DFT results

SiGe [Imm2], -1% biaxial strain in the (001) plane; GFN1-xTB (tight binding); V/N: 24.0 A^3/atom
ordered Na0.5Li0.5S [P6_3/mmc], under uniaxial strain of +1.6% in the [1-100] direction, other dimensions fixed; GW (G₀W₀@PBEsol); calculated Eg (direct): 2.415 eV
Ag1 Cl6 Rb2 Sb1 [Fm-3m]; PBEsol; lowest zone-center optical phonon frequency (negative if imaginary): -47.41 1/cm; orientationally averaged electronic relative permittivity εr,∞: 4.743; mean long-wavelength refractive index: 2.178; optical anisotropy Δn (ne − no): 0.000
AlB2-type TaB2 [P6/mmm]; r2SCAN; lowest zone-center optical phonon frequency (negative if imaginary): 407.2 1/cm
O2 Ti1 [P4_2/nmc], 4 GPa; PBEsol; volume change: -2.373 %
Al1 In1 S3 [P6_3/mmc], -0.5% uniaxial deformation along [11-20]; PBEsol (remark: without LO-TO splitting); maximum zone-center phonon frequency (no LO-TO splitting): 452 1/cm
W6AlSiC4 [P-6m2]; PET-MAD-S 1.6 (machine-learned potential); incompressibility: 257 GPa
In2GaAlP4 [Cm], -3% biaxial strain in the (001) plane; LDA; calculated Eg (direct): 0.997 eV
Na4SnO4 [P-1], -1% uniaxial strain along [001]; PBE; longest O bond length in the first coordination shell: 2.007 Å; average transverse strain: 0.308 %
Ba3Sn3SiGe2 [R32]; PBE; enthalpy of formation: -0.45 eV atom⁻¹
Al1 Li1 [P-6m2]; PET-MAD-S 1.6 (machine-learned potential); enthalpy of formation: -0.07 eV atom⁻¹; vs experiment: Al1 Li1 (Fd-3m): formation enthalpy -48.1 kJ/mol (298 K)
CoRu2Si6 [Immm]; PBE; enthalpy of formation: -0.32 eV atom⁻¹
Ge2 Ni1 [Cmce]; rVV10; near-Fermi-level density of states (DOS, window half-width ≈ 0.4 eV): 0.372 states/eV per atom
YMg3Si2 [P6/mmm], at 1.5 GPa; PBE; V/N: 20.2 A^3/atom
3R-MoSe2 [R3m], +2% equibiaxial strain in (0001), other strain components zero; PBE+D3(BJ); average nearest-neighbor distance ⟨dNN⟩: 2.543 Å; minimum distance from Mo to its nearest neighbors: 2.543 Å; longest Mo bond length in the first coordination shell: 2.544 Å
ordered KBeAs0.5Sb0.5 [P-6m2]; PET-MAD-S 1.6 (machine-learned potential); incompressibility: 37 GPa